Simulation summary

formula & space group & case & functional & strain-induced change in total energy [meV per atom] & half-trace of the in-plane stress tensor (compression negative) [GPa] \\
\hline
PtN₂O₂ & R-3m, rhombohedral & (0001) biaxial strain, ε_∥ = +4.5%, ε_⊥ = 0 & MACE-MPA-0+D3(BJ) (machine-learned potential) & 38.95 & 8.054 \\
Mg3ZnO4 & Pm-3m & +2% biaxial strain in the (001) plane & PET-MAD-S 1.6 (machine-learned potential) & 6.831 & 5.526 \\